Calculated properties

Within r²SCAN, a neutral Bi vacancy in Bi12SiO20 [I23] (Bi-rich) is found to have a formation energy without structural relaxation of 8.30 eV and a Δμ_tot of 1 Bohr magnetons.

Within r²SCAN, a neutral vacant oxygen site in Ba4Nb2O9 [P63/m, No. 176] (Wyck. 6h, x/a = 0.47, y/b = 0.04, z/c = 0.25, O-rich chemical potentials) is found to have a formation energy without structural relaxation of 6.10 eV and a Δμ_tot of 0.0 Bohr magnetons.

Within r²SCAN, a neutral N vacancy in MgScZr2N4 [Imma] (site 8i at 0.25 0.25 0.5, N-rich) is found to have a formation energy without structural relaxation of 4.53 eV and a Δμ_tot of 0.0 Bohr magnetons.

Within r²SCAN, a neutral Ni vacancy in NiCu2Zn [P4/mmm] (Ni-rich) is found to have a formation energy without structural relaxation of 1.19 eV and a Δμ_tot of 0.0 Bohr magnetons.